intermetallic Ba4RhAu [C2/c] was studied in r2SCAN+rVV10, where its electric field gradient V_zz at Rh equals 1.34 ×10²¹ V/m², its asymmetry parameter of the electric field gradient at Rh equals 0.62, its electric field gradient V_zz at Au equals 7.54 ×10²¹ V/m², its asymmetry parameter of the electric field gradient at Au equals 0.38, its Au quadrupolar coupling constant C_Q (absolute value) equals 99.8 MHz and its highest Au NQR frequency equals 51.1 MHz.
intermetallic HfMnRhPt [I-4m2] was studied in r²SCAN, where its electric field gradient V_zz at Hf equals 4.88 ×10²¹ V/m², its Hf quadrupolar coupling constant C_Q (absolute value) equals 398 MHz and its highest Hf NQR frequency equals 85.2 MHz.
intermetallic Mg3Rh2Au [P4/mmm] was studied in r²SCAN, where its electric field gradient V_zz at Au equals -22.4 ×10²¹ V/m², its asymmetry parameter of the electric field gradient at Au equals 0.00, its Au quadrupolar coupling constant C_Q (absolute value) equals 296 MHz and its highest Au NQR frequency equals 148 MHz.
intermetallic VRh2Pt [Ama2] was studied in r²SCAN, where its electric field gradient V_zz at Pt equals 5.43 ×10²¹ V/m² and its asymmetry parameter of the electric field gradient at Pt equals 0.33.
Within r2SCAN+rVV10, CsHgBr2 (cesium mercury bromide) [I-42m] is found to have an electric field gradient V_zz at Hg of 34.5 ×10²¹ V/m² and an asymmetry parameter of the electric field gradient at Hg of 0.31.
intermetallic Ba2AuGa7 [P4mm] was studied in r²SCAN, where its electric field gradient V_zz at Au equals -7.46 ×10²¹ V/m², its asymmetry parameter of the electric field gradient at Au equals 0.00, its Au quadrupolar coupling constant C_Q (absolute value) equals 98.7 MHz and its highest Au NQR frequency equals 49.3 MHz.
SrLaPtAu [Amm2] was studied in r²SCAN, where its electric field gradient V_zz at Pt equals 15.5 ×10²¹ V/m², its asymmetry parameter of the electric field gradient at Pt equals 0.74, its electric field gradient V_zz at Au equals 13.8 ×10²¹ V/m² and its asymmetry parameter of the electric field gradient at Au equals 0.48.
SrAu4Sb [F-43m] was studied in r²SCAN, where its electric field gradient V_zz at Au equals -24.9 ×10²¹ V/m², its asymmetry parameter of the electric field gradient at Au equals 0.00, its Au quadrupolar coupling constant C_Q (absolute value) equals 329 MHz and its highest Au NQR frequency equals 164 MHz.
intermetallic ScNiIr2 [P4/mmm] was studied in r²SCAN, where its electric field gradient V_zz at Ir equals 10.1 ×10²¹ V/m², its asymmetry parameter of the electric field gradient at Ir equals 0.92, its Ir quadrupolar coupling constant C_Q (absolute value) equals 200 MHz and its highest Ir NQR frequency equals 113 MHz.
intermetallic Ba2Ag3Au [Fmmm] was studied in r²SCAN, where its electric field gradient V_zz at Au equals 22.3 ×10²¹ V/m², its asymmetry parameter of the electric field gradient at Au equals 0.02, its Au quadrupolar coupling constant C_Q (absolute value) equals 294 MHz and its highest Au NQR frequency equals 147 MHz.
Within r²SCAN, Ca2RuIrGe2 (calcium ruthenium iridium germanide) [Ibam] is found to have an electric field gradient V_zz at Ir of -14.0 ×10²¹ V/m², an asymmetry parameter of the electric field gradient at Ir of 0.99, an Ir quadrupolar coupling constant C_Q (absolute value) of 277 MHz and a highest Ir NQR frequency of 160 MHz.
PrIr2B2 [Fddd] was studied in r²SCAN, where its electric field gradient V_zz at Ir equals 21.6 ×10²¹ V/m², its asymmetry parameter of the electric field gradient at Ir equals 0.54, its Ir quadrupolar coupling constant C_Q (absolute value) equals 426 MHz and its highest Ir NQR frequency equals 223 MHz.